Simulation summary

DFT-r2SCAN run on silicon nitride [P6_3/m, no. 176], tin hopping between interstitial positions, β-phase, +2 charge state finished: energy barrier for migration along [0 0 1] = 0.08 eV
DFT-HSE06 run on boron nitride, potassium hopping between interstitial positions, zinc-blende, +1 charge state (remark: this method missed its lab check) finished: migration energy E_m for 3D transport = 1.51 eV
DFT-r2SCAN run on GaSb [F-43m], Zn migration by the interstitial mechanism, zinc-blende, charge 0 (remark: At the lowest form or the saddle a carrier is only weakly bound, and spreads over much of the supercell) finished: migration barrier for 3D percolation = 1.33 eV
DFT-HSE06 run on tungsten diselenide [P6_3/mmc, no. 194], chromium hopping between interstitial positions, bulk 2H, +1 charge state, unpaired electrons: 5 finished: migration barrier in the (0 0 1) plane = 0.56 eV
DFT-HSE06 run on titanium dioxide, diffusion of the Si_Ti-V_Ti complex, anatase, -4 charge state (remark: this method missed its lab check) finished: migration energy barrier in the [1 0 0] direction = 2.38 eV
RPA+ on HSE06's orbitals run on silicon, calcium hopping between interstitial positions, +2 charge state finished: migration energy E_m for 3D transport = 1.66 eV
CCSD(T) embedded in RPA+ run on thorium dioxide, thorium vacancy hopping, fluorite-type, -4 charge state (remark: not checked against measurements) finished: migration barrier for the shortest hop (3.96 Å) = 5.84 eV
RPA+ on r2SCAN's orbitals run on silicon carbide, tin hopping between interstitial positions, 3C, +4 charge state (remark: this method missed its lab check) finished: migration energy E_m for 3D transport = 4.83 eV